Simulation summary

C15 CaPt₂ (100) surface by r2SCAN meta-GGA => work function 3.49 eV
YCu₄Zn₈ (001) surface (I4/mmm, #139) by r2SCAN meta-GGA => work function 3.88 eV
Co₅Ga₆ (123) surface (Immm, #71) by r2SCAN meta-GGA => work function 4.72 eV
LaIr2Ge2 (P4/nmm), (201) surface by r2SCAN meta-GGA => work function 3.61 eV